We ran DFT (LDA) on a rutile TiO<sub>2</sub> supercell (16 formula units) containing 1 oxygen vacancy and 2 Sc substituting for Ti (lowest in energy of the arrangements tried, relaxed to σ<sub>ij</sub> = 0, P1 space group, indexed on the ideal rutile cell with a ≤ b) (remark: the same calculation in PBEsol on the r2SCAN+rVV10 structure missed its lab check; the rutile cell can't hold a distortion that may lower it) and found that its ion-clamped dielectric constant in the a direction is 6.56, its high-frequency relative permittivity ε<sub>∞</sub> in the b direction is 6.55 and its ε<sub>∞</sub> (E ∥ c) is 7.62. We ran DFT (LDA) on perovskite SrTiO3 with 1 Ba for Sr in 4 formula units ((001) film at 0% biaxial strain, space group Pm, pseudocubic axes a ≤ b) (remark: the same calculation in PBEsol on the r2SCAN+rVV10 structure missed its lab check; for one orientation of the dopants; its symmetry isn't settled) and found that its ion-clamped dielectric constant in the a direction is 6.32, its high-frequency relative permittivity ε<sub>∞</sub> in the b direction is 6.32 and its ε<sub>∞</sub> (E ∥ c) is 6.35.